First-principles data

QSGW gives GeSi5 in I-4m2, No. 119 a least direct gap by QSGW of 1.48 eV.
QSGW gives RhSiSe in P2_1/c, No. 14 a least direct gap by QSGW of 1.17 eV.